Calculated properties

Compound; System; Theory; Remark; Reaction energy (from the separated reactants to the separated products) [eV]; Reaction energy (from the separated reactants to the adsorbed products, before desorption) [eV]; Desorption energy of the gaseous product [eV]
Si₀.₅Ge₀.₅(100)-(2×1) with one F per dimer atom; "etch step (*Ge)GeF3 + F(g) → *Ge• + GeF4(g) (F• breaking the last Ge-Ge back bond; once the site has reacted with 2 F2), cell area 1.22 nm²"; RPBE//r2SCAN+rVV10; "not checked against measurements; one random arrangement of the alloy; other bonds change too"; -3.73; -3.41; -0.32